{"compound": "lithium calcium silicide (LiCaSi2)", "space_group": "Pnma, no. 62", "system": "r²SCAN meta-GGA geometry, axes labelled c, a, b from longest to shortest", "method": "HSE06 + Boltzmann transport with a constant mean free path", "remark": "the same calculation in r2SCAN missed its lab check; so anisotropic that a polycrystal's value can lie far from the mean", "weak-field ordinary Hall coefficient at 295 K with the magnetic field along the a axis [×10⁻¹⁰ m³/C]": 4.36, "ordinary RH at 295 K (H ∥ b, low-field limit, negative if electron-like) [×10⁻¹⁰ m³/C]": 9.05, "initial slope dρ_H/dB of the ordinary Hall resistivity at 295 K for B ∥ c (negative if electron-like) [×10⁻¹⁰ m³/C]": 4.93, "ordinary ⟨RH⟩ (295 K, B → 0, orientation average) [×10⁻¹⁰ m³/C]": 6.11}